With r2SCAN meta-GGA, we obtain for the (10-1) surface of Sr2NdBiO6 (P21/c) a specific surface energy of 1.07 J m⁻².
With r2SCAN meta-GGA, we obtain for a (101)-oriented surface of tetragonal Mn2B a specific surface energy of 2.35 J m⁻².
With r2SCAN meta-GGA, we obtain for a (110)-oriented surface of monoclinic CsSbS2 (P21/c) a specific surface energy of 0.14 J m⁻².
Calculations on a (11-2)-oriented surface of monoclinic Ti4V3 (P21/m) with r2SCAN meta-GGA yield a specific surface energy of 2.14 J m⁻².
With DFT (PBEsol), we obtain for the (10-10) surface of SrCo2In9 (P6/mmm) (no spin) a specific surface energy of 0.78 J m⁻².
With r2SCAN+rVV10, we obtain for a (201)-oriented surface of monoclinic Lu3Se2S2 (C2/m) a specific surface energy of 0.72 J m⁻².
With r2SCAN meta-GGA, we obtain for a (331)-oriented surface of cubic ordered AlAs0.25P0.75 (P-43m) (remark: may be polar) a specific surface energy of 1.26 J m⁻².
With r2SCAN meta-GGA, we obtain for the (11-24) surface of ScPtAl (P63/mmc) a specific surface energy of 1.43 J m⁻².